{"formula": "TaBr3 adsorbed on (10-11)-oriented ε-TaN terminated by nitrogen atoms", "xc": "detailed balance with unit sticking on RPBE//rev-vdW-DF2", "remark": "the same calculation in rev-vdW-DF2 missed its lab check on binding energies", "log₁₀ of the desorption rate coefficient in s⁻¹ at 200 °C": -23.9, "log₁₀ of the desorption rate coefficient in s⁻¹ at 300 °C": -16.4, "log₁₀ of the desorption rate coefficient in s⁻¹ at 400 °C": -11.2}
{"formula": "H3O⁺-mediated Si–O bond hydrolysis in SiF3–OSi(OH)2F (SiO2 cluster model) in aqueous solution", "case": "microsolvated by 3 extra waters, 1 mol/L etchant, associative route", "xc": "ωB97M-V/SMD//B3LYP-D4", "remark": "this method missed its lab check; probably too high, as the hydronium must stay beside the bond", "ΔG‡ of TS4 (Si–O bond scission) measured from the separated reactants at 25 °C [kJ/mol]": 67.1, "relative free energy of the product complex (PC) at 25 °C, with the sum of the isolated reactants set to zero [kJ/mol]": 52.3}
{"formula": "Si-I", "case": "complex of substitutional gold and substitutional indium, spin state with total moment 1 μB for defect charge -1 and 0 μB for defect charge -2", "xc": "HSE06", "remark": "such values missed their lab check", "free-to-bound emission linewidth at 0 K (hole capture in charge state -2) [eV]": 0.10}
{"formula": "gas-phase dissociative ionization e⁻ + SiHMe(OEt)2 → SiMe(OEt)2 + H⁺ + 2 e⁻", "xc": "B2GP-PLYP-D3(BJ)//ωB97X-D3(BJ)", "remark": "not checked against measurements", "thermodynamic threshold energy at 0 K [eV]": 17.55}
{"formula": "gas-phase dissociative ionization e⁻ + IrCp(CO)(NMe3) → IrCp(CO) + NMe3⁺ + 2 e⁻", "xc": "PBE0-D3(BJ)//ωB97X-D3(BJ)", "remark": "not checked against measurements; a ground state's spin is unsure", "thermodynamic threshold energy at 0 K [eV]": 9.23}
{"formula": "decomposition of surface-bound CCHCHCHCC to surface-bound CHCHCHC and C2 on aluminum-terminated RuAl(100)", "xc": "optB88-vdW//rev-vdW-DF2", "remark": "the same calculation in rev-vdW-DF2 missed its lab check", "barrier height from the adsorbed reactant to the transition state [eV]": 0.76}
{"formula": "gas-phase dissociation SiF2(NH3)⁻ (in loosely held pieces) → SiF(NH3)⁻ (as loosely held pieces) + F", "xc": "ωB97M-V//ωB97X-D3(BJ)", "remark": "not checked against measurements; the ion is at best metastable; a dipole-bound anion wouldn't show in this basis", "D(0 K) [eV]": 6.15}
{"formula": "a-InGaZnO4 obtained at a quenching rate of 3 K ps⁻¹", "case": "O atom (neighbours In at 2.02 Å (which has 5 O), In at 2.05 Å (5 O), In at 2.17 Å (5 O); 2.24 Å from the defect) at an O vacancy (charge +2; the missing O was bonded to 3 In; nearest metals In at 2.3 Å, In at 2.6 Å, In at 2.7 Å, Ga at 2.8 Å and Ga at 3.1 Å)", "xc": "r2SCAN", "remark": "such values missed their lab check; a learned potential made the glass", "¹⁷O C_Q [MHz]": 5.81, "asymmetry parameter η of the electric field gradient tensor": 0.36}
{"formula": "Cu2O", "sg": "Pn-3m", "case": "H on O's site", "xc": "r2SCAN", "nearest-neighbour H–Cu distance, charge state +1 [Å]": 1.62, "off-centre displacement of the H atom at charge +1 [Å]": 0.00, "nearest-neighbour H–Cu distance, charge state 0 [Å]": 1.72, "off-centre displacement of the H atom at charge 0 [Å]": 1.26, "nearest-neighbour H–Cu distance, charge state -1 [Å]": 1.78, "off-centre displacement of the H atom at charge -1 [Å]": 1.45}
{"formula": "clean Mo(110) surface", "case": "C atom (in C10H9ClHf; bonded to H, 2 C and Hf; one of 7 alike) of reacted HfCp2Cl2 (split into C10H9ClHf (on Mo), H (on Mo) and Cl (on Mo)), surface concentration Γ = 0.89 nm⁻²", "xc": "RPBE ΔSCF on r2SCAN+rVV10 geometries", "remark": "its lab check passed, but had no case like this; other products may be lower", "C 1s core-electron binding energy (CEBE) from E_F on a scale anchored to one measured line [eV]": 284.97}
{"formula": "added Tl atom in organosilicate glass (SiCOH), methyl-to-silicon ratio 2:3", "case": "total charge +1, E_F halfway between the band edges, sample mean over cells with the metal at each cell's lowest-energy site", "xc": "r2SCAN", "remark": "not checked against measurements; the glass is a bond-switching model", "E_sol vs. bulk Tl [eV]": 0.28, "solution energy relative to a free thallium atom [eV]": -1.80}
{"formula": "methylated amorphous SiO2 as a model for SiOCH, with 2.8 Si–CH3 nm⁻² and 1.4 OH nm⁻²", "case": "reaction [C4H9O3P]H* + Ru(EtCp)2 → [C4H9O3P]Ru(EtCp)* + EtCpH (Ru(EtCp)2 = bis(ethylcyclopentadienyl)ruthenium) at a full inhibitor layer of butylphosphonic acid (bound by BuPO3H2 + OH* → PC4H10O3* + H2O; 0.7 per nm²), 1.45 nm² supercell, gas pressure 10 Pa", "xc": "transition-state theory on optB88-vdW//r2SCAN+rVV10", "remark": "not checked against measurements; one patch of a glass that a learned potential made; the slab may have a lower form; with estimated vibrations", "log10 of the net turnover frequency in s⁻¹ at 150 °C, neglecting competing reactions": -10.1, "log10 of the net turnover frequency in s⁻¹ at 250 °C, neglecting competing reactions": -8.1, "log10 of the net turnover frequency in s⁻¹ at 350 °C, neglecting competing reactions": -6.9}
{"formula": "gaseous TiF2(NH2)", "case": "name: amidodifluorotitanium", "xc": "binary-encounter-Bethe (BEB) theory on Hartree-Fock orbitals with an ωB97M-V threshold", "remark": "not checked against measurements; Hartree-Fock's electronic state may differ from DFT's", "total electron-impact ionization cross section Q_ion(70 eV) [Å²]": 7.15, "total electron-impact ionization cross section Q_ion(100 eV) [Å²]": 7.45, "total electron-impact ionization cross section Q_ion(200 eV) [Å²]": 6.58, "total electron-impact ionization cross section Q_ion(500 eV) [Å²]": 4.24, "total electron-impact ionization cross section Q_ion(1000 eV) [Å²]": 2.67}
{"formula": "second intermediate in the aqueous cleavage of the Si-O bond of SiF3-OSi(OH)2F (a cluster model of SiO2) by F⁻", "case": "3 further explicit waters, etchant at 1 mol/L, associative path; at this point: adduct", "xc": "B3LYP-D4/C-PCM", "interatomic distance r(Si-O) for the bond to the departing group [Å]": 1.723}
{"formula": "isolated system of one neutral molybdenum atom and one neutral mercury atom", "case": "lowest unrestricted SCF solution located", "xc": "scalar-relativistic CCSD(T)", "remark": "unlike r2SCAN's", "difference between the numbers of majority- and minority-spin electrons at 1.3 Å": 2}
{"formula": "bare W(110)", "case": "surface W atom (bonded to 10 W, and to O of the adsorbate; 0.1 Å above the adsorbate-free surface's top heavy atom; one of 4 alike) beside reacted MeSO3H (split into CH3O2S (on W) and OH (on W)), coverage 0.88 per nm²", "xc": "RPBE ΔSCF on r2SCAN+rVV10 geometries", "remark": "its lab check passed, but had no case like this; other products may be lower", "W 4f7/2 core-electron binding energy (CEBE) from E_F on a scale anchored to one measured line [eV]": 31.38, "tungsten 4f7/2 core-electron binding energy shift (ΔCEBE) from the same level in the substrate [eV]": -0.01}